Simulation summary

## niobium diarsenide in No. 12
PET-OMAD-S (machine-learned potential) results
shear modulus (Hill average): 74.27 GPa
Young's modulus (Hill average): 185.6 GPa
Poisson's ratio (Hill average): 0.249
longitudinal speed of sound in a polycrystal: 5.424 km/s
transverse speed of sound in a polycrystal: 3.134 km/s
elastic Debye temperature: 396.9 K

## Hg3STe2 in I-4m2
Stillinger-Weber (force field) results
shear modulus (Hill average): 16.18 GPa
Young's modulus (Hill average): 43.71 GPa
elastic constant C11: 70.90 GPa
elastic constant C12: 33.69 GPa
elastic constant C13: 41.26 GPa
elastic constant C33: 65.20 GPa

## TiWAlC in No. 186
PET-OMat-S (machine-learned potential) results
shear modulus (Hill average): 112.7 GPa
Young's modulus (Hill average): 277.9 GPa
elastic constant C11: 307.3 GPa
elastic constant C12: 105.4 GPa
elastic constant C13: 100.3 GPa
elastic constant C33: 330.9 GPa

## K₄HBr₃ in No. 221
GGA-PBEsol results
shear modulus (Hill average): 8.40 GPa
Young's modulus (Hill average): 21.30 GPa
highest zone-centre vibration of the computed cell: 296.1 cm⁻¹
Poisson's ratio (Hill average): 0.267
longitudinal speed of sound in a polycrystal: 3.277 km/s
transverse speed of sound in a polycrystal: 1.848 km/s